According to GGA-PBEsol, a Mn atom occupying a Co lattice site in CoAg [R-3m] (1 out of 16) has an energy of substitution of -0.36 eV. At the HSE level, a Co atom occupying a Pt lattice site in PtIn6 [P4/mmm] (1 out of 4) shows an energy of substitution of 2.48 eV.